{"compound": "monoclinic MnFeGaAs", "space_group": "P2_1", "system": "+0.75% biaxial strain parallel to (010)", "method": "PET-OMat-S (machine-learned potential)", "cell volume per atom [A^3/atom]": 13.5}
{"compound": "SnGe3", "space_group": "P-3m1", "method": "DFT (PBEsol)", "cell volume per atom [A^3/atom]": 25.7}
{"compound": "monoclinic ordered Ge0.375Sn0.375Si0.25", "space_group": "Cm", "method": "DFT (PBE)", "cell volume per atom [A^3/atom]": 28.9}
{"compound": "Al2AsP", "space_group": "P-4m2", "system": "-1.5% uniaxial strain along [001]", "method": "PET-OMAD-S (machine-learned potential)", "cell volume per atom [A^3/atom]": 21.5}